First-principles data

## Cd1 Hg1 S1 Te1 (space group P4/mmm), under an applied pressure of 3 GPa
DFT (r2SCAN) results
mean density of states in a window of roughly ±0.2 eV centred on E_F: 0.211 states/eV per atom
Fermi-surface average of v_F: 8.309 10⁵ m/s

## O4 Si1 Sn1 (space group P2_1/c)
PBE0@PBE results
calculated band gap: 4.4 eV

## GaAlAs2 (space group Cc)
GFN1-xTB (tight binding) results
ΔE relative to the Cm configuration: 0.041 meV per atom

## Na6 O8 Si1 W1 (space group P2)
DFT-PBEsol results
ΔH_f: -2.1 eV per atom